DFT results

r2SCAN meta-GGA run on Ta3NbCo8Ga4 [Pm-3m], spins alternating (110) planes (remark: doubtful: the cells may differ in a second way, such as a distortion that only some of them made, so their differences needn't come from the stated change) finished: electronic density of states near the Fermi level (within about 0.4 eV) = 0.529 states/eV per atom
r2SCAN meta-GGA run on Co3Ni5Sn4 [#156] finished: electronic density of states near the Fermi level (within about 0.4 eV) = 0.614 states/eV per atom, spin polarization near EF = -32.94 %, largest local magnetic moment (spin contribution) = 1.600 μB
r2SCAN meta-GGA run on Mn3NbZn8 [#156], on the lattice of Ti3NbZn8 finished: electronic density of states near the Fermi level (within about 0.4 eV) = 0.444 states/eV per atom, spin polarization near EF = -14.25 %, largest local magnetic moment (spin contribution) = 4.058 μB
rev-vdW-DF2 run on MoVTe4 [#164], +2% biaxial strain in the (0001) plane finished: electronic density of states near the Fermi level (within about 0.4 eV) = 0.345 states/eV per atom, spin polarization near EF = -19.86 %, largest local magnetic moment (spin contribution) = 0.861 μB, strain energy per atom = 8.068 meV/atom, avg. in-plane stress (+ = tension) = 2.516 GPa
rev-vdW-DF2 run on Nb3Ru6AlAg2 [#71] (remark: doubtful: the average over energy may be far from the value at the Fermi level itself, and can even change the other way) finished: electronic density of states near the Fermi level (within about 0.4 eV) = 0.848 states/eV per atom
rev-vdW-DF2 run on Zr3S2Se2Te2 [P3m1], P3m1 order with 16% unlike pairs finished: electronic density of states near the Fermi level (within about 0.4 eV) = 0.578 states/eV per atom
r2SCAN meta-GGA run on In2B4PSb5 [#156] finished: electronic density of states near the Fermi level (within about 0.4 eV) = 0.310 states/eV per atom
DFT (PBEsol) run on Y3P2Bi [#164], at 2 GPa finished: electronic density of states near the Fermi level (within about 0.4 eV) = 0.291 states/eV per atom
MS-PBEl run on TaRu3O8 [C2/m], at 5 GPa finished: electronic density of states near the Fermi level (within about 0.4 eV) = 0.607 states/eV per atom
r2SCAN+rVV10 run on MnNi14Sn [P4/mmm] finished: electronic density of states near the Fermi level (within about 0.4 eV) = 1.000 states/eV per atom, spin polarization near EF = -63.86 %, largest local magnetic moment (spin contribution) = 3.719 μB
DFT (PBEsol) run on Pd10InHgSe2 [#139], +2% biaxial strain in the (001) plane finished: electronic density of states near the Fermi level (within about 0.4 eV) = 0.377 states/eV per atom, strain energy per atom = 6.021 meV/atom, avg. in-plane stress (+ = tension) = 3.175 GPa
r2SCAN+rVV10 run on CrSb3Se6S2 [#12] finished: electronic density of states near the Fermi level (within about 0.4 eV) = 0.285 states/eV per atom, spin polarization near EF = -2.89 %, largest local magnetic moment (spin contribution) = 2.851 μB
PBEsol+SOC run on Mn5Cu [#65] finished: electronic density of states near the Fermi level (within about 0.4 eV) = 1.228 states/eV per atom, largest local magnetic moment (spin contribution) = 3.266 μB, maximum on-site orbital magnetic moment (absolute value) = 0.010 μB
r2SCAN meta-GGA run on ordered Ti1.5Zr0.5BiP [#187], at 10 GPa finished: electronic density of states near the Fermi level (within about 0.4 eV) = 0.432 states/eV per atom
HSE06 hybrid DFT run on ZrB12 [#225], +2.4% biaxial strain in the (111) plane finished: electronic density of states near the Fermi level (within about 0.4 eV) = 0.089 states/eV per atom, strain energy per atom = 17.44 meV/atom, avg. in-plane stress (+ = tension) = 14.48 GPa
HSE12+SOC run on Zn2SbTi3O8 [#166], +2% biaxial strain in the (10-10) plane finished: electronic density of states near the Fermi level (within about 0.4 eV) = 0.169 states/eV per atom